| Compound | Space group | Case | Theory | Average volume per atom [Å3/atom] |
|---|---|---|---|---|
| BeCu2PbSe4 | Ama2 | - | r²SCAN | 23 |
| Pt₉AuSn₂ | P4/mmm, No. 123 | +2% biaxial strain in the (001) plane | PET-OMat-S (machine-learned potential) | 17 |